{"formula": "In6N5As", "sg": "P31m", "xc": "PET-OMAD-S (machine-learned potential)", "B_0 [GPa]": 112}
{"formula": "Fe3CoNi2", "sg": "C2/m", "case": "on the lattice of Fe3CoPd2", "xc": "SevenNet-0 (machine-learned potential)", "remark": "doubtful: it relaxed to a cell whose proportions differ from the given one's by over 8%", "B_0 [GPa]": 115}